Simulation summary

Calculations on a PKA on the N sublattice of AlN [P63mc] (wurtzite structure, bonded to 4 Al, 192-atom cell at 0 K, kicked along [-1 0.57 0.43 0.55], 33° from pointing at a bonded neighbour, on a line that passes 1.0 Å from the Al atom 1.6 Å ahead, one trajectory after a recoil of 20.6 eV) with r2SCAN molecular dynamics yield a distance between the recoiling atom and its original site 292.05 fs into the recoil of 4.41 angstrom.
With r2SCAN molecular dynamics, we obtain for a PKA on the Si sublattice of Si [Fd-3m] (bonded to 4 Si, 144-atom cell at 0 K, kicked about 3° off [-2-1-1], 59° from pointing at a bonded neighbour, on a line that passes 0.8 Å from the Si atom 4.4 Å ahead, one trajectory after a recoil of 11.9 eV) a distance between the recoiling atom and its original site 3.75 fs into the recoil of 0.34 angstrom, a distance between the recoiling atom and its original site 5.03 fs into the recoil of 0.45 angstrom, a distance between the recoiling atom and its original site 7.66 fs into the recoil of 0.67 angstrom, a distance between the recoiling atom and its original site 11.84 fs into the recoil of 1.00 angstrom, a distance between the recoiling atom and its original site 16.32 fs into the recoil of 1.34 angstrom and a distance between the recoiling atom and its original site 24.39 fs into the recoil of 1.89 angstrom.
Calculations on a PKA on the Hf sublattice of HfO2 (monoclinic baddeleyite structure, axes a < b < c, β = 99°, bonded to 7 O, 192-atom cell at 0 K, kicked along [1 0.27 -0.19], 39° from pointing at a bonded neighbour, on a line that passes 0.9 Å from the O atom 4.3 Å ahead, one trajectory after a recoil of 11.9 eV) with r2SCAN molecular dynamics (remark: may be off, as a trajectory didn't conserve energy well) yield a distance between the recoiling atom and its original site 93.45 fs into the recoil of 1.62 angstrom, a distance between the recoiling atom and its original site 138.45 fs into the recoil of 1.72 angstrom, a distance between the recoiling atom and its original site 205.95 fs into the recoil of 1.49 angstrom, a distance between the recoiling atom and its original site 310.94 fs into the recoil of 1.27 angstrom, a distance between the recoiling atom and its original site 464.69 fs into the recoil of 1.38 angstrom and a distance between the recoiling atom and its original site 693.43 fs into the recoil of 1.28 angstrom.
With r2SCAN molecular dynamics, we obtain for a PKA on the Si sublattice of Si3N4 (β-Si3N4 structure, bonded to 4 N, 182-atom cell at 0 K, kicked along [-0.11 -0.13 0.24 1], 23° from pointing at a bonded neighbour, on a line that passes 0.7 Å from the N atom 1.6 Å ahead, one trajectory after a recoil of 56.3 eV) a distance between the recoiling atom and its original site 3.44 fs into the recoil of 0.65 angstrom, a distance between the recoiling atom and its original site 5.25 fs into the recoil of 0.93 angstrom, a distance between the recoiling atom and its original site 7.31 fs into the recoil of 1.18 angstrom, a distance between the recoiling atom and its original site 11.27 fs into the recoil of 1.60 angstrom, a distance between the recoiling atom and its original site 16.33 fs into the recoil of 2.10 angstrom and a distance between the recoiling atom and its original site 24.73 fs into the recoil of 2.59 angstrom.